DFT results

Compound; Space group; Functional; Plasma frequency [eV]; Rms Fermi velocity [×10⁵ m/s]; Resistivity times mean free path [×10⁻¹⁶ Ω m²]; Lowest plasma frequency [eV]; Highest plasma frequency [eV]; Resistivity times mean free path along best axis [×10⁻¹⁶ Ω m²]
ScPS; Pnma, No. 62; r2SCAN; 0.77; 2.83; 252; 0.50; 0.91; 180
intermetallic SrIrPdAl2; P4/nmm, No. 129; r2SCAN; 4.49; 5.65; 14.5; 3.61; 4.87; 12.2